Calculated properties

Si DB with three O nearest neighbours near the interface of SiO₂/4H-SiC, polar faces, 4.6 Å into the amorphous SiO2 from interface 1, the Si face, (0001), of 4H-SiC against SiO2, total charge 0, reaction: Si• + H2S → Si-SH + H
functional: RPBE
remark: one path at one site in one model; no saddle lies above both ends; not checked against measurements
Ea,fwd: 0.45 eV
Ea,rev: 0.00 eV